formula & case & theory & remark & mean adsorption energy of H per atom, gas-phase ½ H2 reference, negative if exothermic [eV] \\
\hline
layer of atomic H on the Si-terminated hexagonal MoSi2(10-11) surface & 9.8 at./nm² of H & r2SCAN+rVV10 on rescaled rev-vdW-DF2 geometries & the same calculation in rev-vdW-DF2 missed its lab check on pure metals & -0.34 \\
H-atom adlayer on TaSi2(10-12) (Si-terminated) & 9.8 at./nm² of H & rev-vdW-DF2 & this method missed its lab check on pure metals; metastable, as a structure with another adatom moved lies lower & -0.20 \\